Simulation summary

At the HSE06 level, Ir2Ni in Cmmm, #65 (remark: doubtful: it includes the strain energy of another functional's geometry) shows an energy relative to the ordered I4/mmm structure of -19.41 meV/atom.
At the PET-OMAD-S (machine-learned potential) level, In4SiS3 in Cmmm shows an energy relative to the ordered I4/mmm structure of 24.96 meV/atom.
At the PBEsol level, Yb4SiSe3 in Pmmm, #47 shows an energy relative to the ordered I4/mmm structure of -4.553 meV/atom.
According to HSE06, Sc4SiSe2S in Cmmm, #65 (remark: doubtful: it includes the strain energy of another functional's geometry) has an energy relative to the ordered I4/mmm structure of 16.69 meV/atom.
At the rMS-RPBEl level, Au2Cu in Cmmm, #65 (remark: doubtful: it includes the strain energy of another functional's geometry) shows an energy relative to the ordered I4/mmm structure of 10.82 meV/atom.
According to SOGGA11, Cs3H2F in Cmmm, #65 has an energy relative to the ordered I4/mmm structure of 0.615 meV/atom.
According to PET-MAD-S 1.6 (machine-learned potential), Y4BiTe3 in Cmmm has an energy relative to the ordered I4/mmm structure of -1.547 meV/atom.
According to HSE06, Sc2TiN3 in Cmmm, #65 (remark: doubtful: it includes the strain energy of another functional's geometry) has an energy relative to the ordered I4/mmm structure of 7.181 meV/atom.
At the HSE06 level, Pb2CdSnTe4 in Cmme, #67 (remark: doubtful: it includes the strain energy of another functional's geometry) shows an energy relative to the ordered I4/mmm structure of -9.741 meV/atom.
At the HSE06 level, Ta2NbW5 in Amm2, #38 (remark: doubtful: it includes the strain energy of another functional's geometry) shows an energy relative to the ordered I4/mmm structure of 4.496 meV/atom.
According to r2SCAN-L, Ta3HfO8 in P2/c, #13 (remark: doubtful: it includes the strain energy of another functional's geometry) has an energy relative to the ordered I4/mmm structure of -14.66 meV/atom.
At the MS-PBEl level, La4Bi3Te in P2/c, #13 (remark: doubtful: it includes the strain energy of another functional's geometry) shows an energy relative to the ordered I4/mmm structure of 1.557 meV/atom.
According to LDA, Ca4Zn2N2BiSb in P4/mmm, #123 (P4/mmm-type order, 100% pairs of dissimilar atoms) (remark: doubtful: it includes the strain energy of another functional's geometry) has an energy relative to the ordered I4/mmm structure of -0.873 meV/atom.
According to MACE-MPA-0 (machine-learned potential), Au4In3Sb in Pmmm, #47 (remark: doubtful: the cells may differ in a second way, such as a distortion that only some of them made, so their differences needn't come from the stated change) has an energy relative to the ordered I4/mmm structure of 0.071 meV/atom.
At the HSE06 level, Ba4SbTe2I in P2, #3 shows an energy relative to the ordered I4/mmm structure of -2.602 meV/atom.
At the vdW-DF-cx level, Nb6MoPd in Pmmm (remark: doubtful: it includes the strain energy of another functional's geometry) shows an energy relative to the ordered I4/mmm structure of -23.43 meV/atom.
According to r2SCAN, Sc4SbTe3 in Pmmm, #47 (remark: doubtful: it includes the strain energy of another functional's geometry) has an energy relative to the ordered I4/mmm structure of 2.352 meV/atom.
According to LDA, Pt2Ag in Cmcm, #63 (remark: doubtful: it includes the strain energy of another functional's geometry) has an energy relative to the ordered I4/mmm structure of 22.19 meV/atom.
According to LDA, MoRu4Al3 in Cmmm, #65 (Cmmm-type order, 42% pairs of dissimilar atoms) (remark: doubtful: it includes the strain energy of another functional's geometry) has an energy relative to the ordered I4/mmm structure of -2.750 meV/atom.
At the PET-OMat-S (machine-learned potential) level, Mn3Co4Ge in Cmmm, #65 shows an energy relative to the ordered I4/mmm structure of 22.59 meV/atom.
At the SG4 level, Ti6MoCu in Pmmm (remark: doubtful: it includes the strain energy of another functional's geometry) shows an energy relative to the ordered I4/mmm structure of -0.246 meV/atom.
According to HISS, Ti2Ag in Cmmm, #65 (remark: doubtful: it includes the strain energy of another functional's geometry) has an energy relative to the ordered I4/mmm structure of 49.31 meV/atom.
According to PET-OMAD-S+D3(BJ) (machine-learned potential), Cs2NaLaBr2Cl4 in P4/mmm (P4/mmm order with 33% unlike pairs) has an energy relative to the ordered I4/mmm structure of 39.24 meV/atom.
At the WC level, NiAu2 in Cmmm, #65 (ordered variant in Cmmm) (remark: doubtful: it includes the strain energy of another functional's geometry) shows an energy relative to the ordered I4/mmm structure of 38.75 meV/atom.
According to EAM (force field), Ta6WMo in Pmmm has an energy relative to the ordered I4/mmm structure of -0.523 meV/atom.
At the HSE06 level, PtRhNiAl3 in P4mm, #99 (remark: doubtful: it includes the strain energy of another functional's geometry) shows an energy relative to the ordered I4/mmm structure of 5.481 meV/atom.
At the PET-OMat-S (machine-learned potential) level, Ba4Rh2AgAuN2 in P4/mmm, #123 (P4/mmm-type order, 0% pairs of dissimilar atoms) shows an energy relative to the ordered I4/mmm structure of -1.026 meV/atom.